Computed values

When the (11-20) face of Ta₂W₃Mo₄ [P-3m1, No. 164] (8.9 Å film) is calculated with r2SCAN meta-GGA, the near-Fermi-level density of states (DOS, window half-width ≈ 0.2 eV) is 0.666 states/eV per atom.

When a (100) film of NiAl2 (about 8 Å thick ({100} on the underlying tetragonal axes), with Ga for the outermost Al) is calculated with HLE17 (remark: doubtful), the near-Fermi-level density of states (DOS, window half-width ≈ 0.2 eV) is 0.387 states/eV per atom.

We ran DFT (PBEsol) on the (110) surface of Zr4AuIn3 [P4/mmm] (4.4 Å film) and found that its near-Fermi-level density of states (DOS, window half-width ≈ 0.2 eV) is 1.859 states/eV per atom.

We ran r2SCAN meta-GGA on the (010) face of La₆BiSe₅ [C2/m, No. 12] (19.5 Å film) and found that its near-Fermi-level density of states (DOS, window half-width ≈ 0.2 eV) is 0.538 states/eV per atom.

When a (101) film of Ta₃B₂ (about 9 Å thick, with V for the outermost Ta) is calculated with HSE06 hybrid DFT, the near-Fermi-level density of states (DOS, window half-width ≈ 0.2 eV) is 0.322 states/eV per atom.

When the (10-10) face of Sc₃Rh₂PdGa₃ [P-62m, No. 189] (12.4 Å film) is calculated with vdW-DF2 (remark: doubtful), the near-Fermi-level density of states (DOS, window half-width ≈ 0.2 eV) is 0.744 states/eV per atom.

When L21 ZrPd₂In is calculated with DFT-LDA, the near-Fermi-level density of states (DOS, window half-width ≈ 0.2 eV) is 0.675 states/eV per atom and the mean carrier speed at the Fermi energy is 4.120 10⁵ m/s.

When the (001) surface of ScHfZr2 [Pnma] (19.2 Å film) is calculated with v2-sregTM, the near-Fermi-level density of states (DOS, window half-width ≈ 0.2 eV) is 0.953 states/eV per atom.

We ran HISS on the (100) surface of MnFe2Ni [I4/mmm] (6.9 Å film) and found that its near-Fermi-level density of states (DOS, window half-width ≈ 0.2 eV) is 0.185 states/eV per atom, its spin polarization P close to the Fermi level is 41.33 % and its maximum spin magnetic moment on a single atom is 4.220 Bohr magnetons.

We ran r2SCAN meta-GGA on the (11-20) surface of Zr2Nb2C3 [R-3m] (4.8 Å film) and found that its near-Fermi-level density of states (DOS, window half-width ≈ 0.2 eV) is 0.780 states/eV per atom.

When the (0001) face of Sc₃Zr [P6₃/mmc, No. 194] (7.6 Å film) is calculated with r2SCAN+D3(BJ)-ATM, the near-Fermi-level density of states (DOS, window half-width ≈ 0.2 eV) is 1.703 states/eV per atom.

When the (100) face of SrIn₂Bi [Pmmn, No. 59] (9.7 Å film) is calculated with rev-vdW-DF2, the near-Fermi-level density of states (DOS, window half-width ≈ 0.2 eV) is 0.361 states/eV per atom.

We ran DFT-LDA on the (100) face of Hf₂Au₃ [P4/nmm, No. 129] (8.8 Å film) and found that its near-Fermi-level density of states (DOS, window half-width ≈ 0.2 eV) is 0.583 states/eV per atom.

We ran r2SCAN meta-GGA on Ti2Te3 [C2/m] and found that its near-Fermi-level density of states (DOS, window half-width ≈ 0.2 eV) is 0.716 states/eV per atom.

When the (10-10) face of Ba₂Ag₃In₆ [P-62m, No. 189] (7.4 Å film) is calculated with HISS (remark: doubtful), the near-Fermi-level density of states (DOS, window half-width ≈ 0.2 eV) is 0.235 states/eV per atom.

We ran rev-vdW-DF2 on NaO3 [Imm2] and found that its near-Fermi-level density of states (DOS, window half-width ≈ 0.2 eV) is 0.347 states/eV per atom and its mean carrier speed at the Fermi energy is 2.166 10⁵ m/s.

We ran r2SCAN+SOC on the (110) face of VIr₈ [I4/mmm, No. 139] (11.4 Å film) and found that its near-Fermi-level density of states (DOS, window half-width ≈ 0.2 eV) is 1.016 states/eV per atom.

We ran MS0 on a (010) film of AlCu (about 8 Å thick (on the ordered crystal's own axes), with In for the outermost Al) and found that its near-Fermi-level density of states (DOS, window half-width ≈ 0.2 eV) is 0.409 states/eV per atom.

We ran r2SCAN meta-GGA on the (111) face of Hf₃Si [Pm-3m, No. 221] (7.3 Å film) and found that its near-Fermi-level density of states (DOS, window half-width ≈ 0.2 eV) is 1.135 states/eV per atom.

We ran vdW-DF2 on YMn₂Si [R3m, No. 160] and found that its near-Fermi-level density of states (DOS, window half-width ≈ 0.2 eV) is 0.793 states/eV per atom and its mean carrier speed at the Fermi energy is 2.474 10⁵ m/s.

We ran optB86b-vdW on a sheet of TaFeTe₂ [P3m1, No. 156] (3 layers) and found that its near-Fermi-level density of states (DOS, window half-width ≈ 0.2 eV) is 0.536 states/eV per atom, its spin polarization P close to the Fermi level is -48.63 % and its maximum spin magnetic moment on a single atom is 0.872 Bohr magnetons.

When Zr₂CoGe [P2₁/m, No. 11] is calculated with r2SCAN+rVV10, the near-Fermi-level density of states (DOS, window half-width ≈ 0.2 eV) is 0.907 states/eV per atom.

When the (10-10) face of MgY₃N [R-3c, No. 167] (5.9 Å film) is calculated with r2SCAN+D3(BJ), the near-Fermi-level density of states (DOS, window half-width ≈ 0.2 eV) is 0.880 states/eV per atom.

We ran WC on a (100) film of CaAu₂In₂ (about 9 Å thick (on the ordered crystal's own axes)) and found that its near-Fermi-level density of states (DOS, window half-width ≈ 0.2 eV) is 0.598 states/eV per atom.

We ran SG4 on the (001) face of Ag₈Al [I4/mmm, No. 139] (8.1 Å film) (remark: doubtful: the k-mesh, or the interpolation on it, may be too coarse) and found that its near-Fermi-level density of states (DOS, window half-width ≈ 0.2 eV) is 0.377 states/eV per atom.

We ran vdW-DF3-opt2 on the (100) surface of VCoNi2Si5 [Imm2] (3.8 Å film) and found that its near-Fermi-level density of states (DOS, window half-width ≈ 0.2 eV) is 0.601 states/eV per atom.

We ran DFT (PBEsol) on the (100) face of CoPt₃ [I4/mmm, No. 139] (7.6 Å film) and found that its near-Fermi-level density of states (DOS, window half-width ≈ 0.2 eV) is 1.524 states/eV per atom, its spin polarization P close to the Fermi level is -40.60 % and its maximum spin magnetic moment on a single atom is 2.055 Bohr magnetons.

When the (110) face of Sc₂RuNi [Fm-3m, No. 225] (6.7 Å film) is calculated with r2SCAN meta-GGA, the near-Fermi-level density of states (DOS, window half-width ≈ 0.2 eV) is 0.641 states/eV per atom.

We ran HSE06 hybrid DFT on the (110) face of MgFeRhPt [F-43m, No. 216] (6.4 Å film) and found that its near-Fermi-level density of states (DOS, window half-width ≈ 0.2 eV) is 0.374 states/eV per atom, its spin polarization P close to the Fermi level is -38.34 % and its maximum spin magnetic moment on a single atom is 3.712 Bohr magnetons.

When the (10-10) surface of Mg6Pt2Ag [P-3m1] (11.9 Å film) is calculated with DFT (PBEsol), the near-Fermi-level density of states (DOS, window half-width ≈ 0.2 eV) is 0.363 states/eV per atom.

When the (010) face of Zr₄ZnIn [C2/m, No. 12] (7.8 Å film) is calculated with vdW-DF-C09, the near-Fermi-level density of states (DOS, window half-width ≈ 0.2 eV) is 0.947 states/eV per atom.

We ran r2SCAN meta-GGA on the (10-10) face of Pt₂PdSn₆ [P-3m1, No. 164] (11.8 Å film) and found that its near-Fermi-level density of states (DOS, window half-width ≈ 0.2 eV) is 0.447 states/eV per atom.